Computed values

crystal & system & theory & remark & result \\
\hline
clean (010) face of orthorhombic NiSi (Pnma, shortest axis b) & surface Ni atom (bonded to 5 Si, and to Se of the adsorbate; level with the adsorbate-free surface's top heavy atom) beside reacted H2Se (split into Se (on Ni and Si) and 2 × H (on Si)), coverage 0.89 per nm² & r2SCAN ΔSCF on r2SCAN+rVV10 geometries & its lab check passed, but had no case like this; the thin slab distorts; the surface is metastable, as it has a lower form; its calibration, in a metal, may not carry over; other products may be lower & Ni 2p3/2 BE (vs. EF, one-point calibration to experiment) 853.05 eV \\
pristine NiAl(110) & surface Ni atom (bonded to 6 Al and 3 Ni, and to 2 N of the adsorbate; 0.1 Å below the adsorbate-free surface's top heavy atom) beside intact adsorbed N2O, coverage 1.08 per nm² & RPBE ΔSCF on r2SCAN+rVV10 geometries & its lab check passed, but had no case like this; at best metastable, as a reacted form is lower & Ni 2p3/2 BE (vs. EF, one-point calibration to experiment) 852.58 eV; Ni 2p3/2 chemical shift referenced to the substrate's own Ni 2p3/2 line -0.30 eV \\